Task: estimate the r2SCAN result for Li₂PbGeSe₄ (Cm, No. 8).
Answer: convex hull distance ΔE_hull 0.0 meV/atom, atomisation energy per atom 3.35 eV per atom, density 5.19 g/cc and spin-orbit-corrected formation energy per atom -0.822 eV per atom

Task: estimate the r2SCAN result for Y₂ZrInN (P4/mmm, No. 123).
Answer: C11 182 GPa, C12 33.8 GPa, C13 68.6 GPa, C33 238 GPa, C44 67.3 GPa and C66 56.7 GPa

Task: estimate the r²SCAN+rVV10 result for CsTl₂Bi₂Cl₉ (P3̄m1, No. 164).
Answer: normalized first moment of the occupied Bi 6s projected density of states about the VBM -9.19 eV, per-atom electron population of the occupied Bi(6p) states 1.9, per-atom electron population of the occupied Cl(3p) states 5.5 and normalized first moment of the occupied Cl 3p projected density of states about the VBM -2.13 eV

Task: estimate the r²SCAN+rVV10 result for LaYb₃S₆ (P2₁/m, No. 11).
Answer: magnitude of the Yb spin magnetic moment with spin-orbit coupling 0.65 Bohr magnetons